According to DFT-PBEsol, orthorhombic CrMo5C6 [Imm2, no. 44] has a DOS within ~0.4 eV of E_F of 0.261 states/eV per atom.